Computed values

formula  symmetry  case  theory  electron affinity (EA) [eV]
Al2PSb(11-20) surface  #156  film thickness 6.1 Å  DFT (PBEsol)  4.6